With r2SCAN molecular dynamics, we obtain for the recoil ejection of GeH2 from the surface of hydrogen-terminated Si0.5Ge0.5 (100)-(2×1) with singly capped dimer atoms, modified by adding 0.8 × 10¹⁴ cm⁻² of HCl (kick along the outward normal to the group GeH2 as a whole, which has 1 Ge-Si and 1 Ge-Ge bonds to the surface and whose Ge lies 1.76 Å below the highest atom, 1.22 nm² cell at 0 K, one trajectory after a recoil of 5.417 eV) a maximum restoring force on GeH2 of 3.22 eV/Å, a vertical displacement of GeH2 at maximum force of 1.06 Å, an outgoing polar angle θ_out of GeH2 at the point of escape of 7 degrees, a parallel kinetic energy E∥ of GeH2 on clearing the surface of 0.00 eV, a kinetic energy of GeH2 in its center-of-mass frame as it clears the surface of 0.02 eV and a total kinetic energy of the slab atoms at the moment the GeH2 comes clear of 0.73 eV.